Computed values

Calculations on orthorhombic Ti$_2$VZn (Cmmm) with HSE06 yield a computed band gap of 0.0 eV.
With HSE12, we obtain for rhombohedral Mg$_2$STe (R3m) (+4.5% (0001) biaxial strain) a computed band gap of 2.7 eV.
In experiments on unstrained CeO2 (cubic, Fm-3m), the band gap is 3.2 eV. With HSE06, we obtain for ceria (CeO$_2$) (uniaxial [001] strain of -0.75%) a computed band gap of 3.5 eV.
With HSE06, we obtain for tetragonal ThSiSe (I4/mmm) (applied [110]–[001] shear of +3%) a computed band gap of 0.0 eV.
With HISS, we obtain for orthorhombic TiCu (Pmmm) (in the unit cell of TiIr) a computed band gap of 0.0 eV.
With HSE06, we obtain for orthorhombic Cs$_4$Br$_2$IClF$_4$ (Amm2) a computed band gap of 3.8 eV.
Calculations on tetragonal Mg$_2$ZnCdS$_4$ (I$\bar{4}$) with DD-r2SCANH yield a computed band gap of 4.3 eV.
Calculations on SeAt (P-1) with r2SCAN+D3(BJ) yield a computed band gap of 1.1 eV.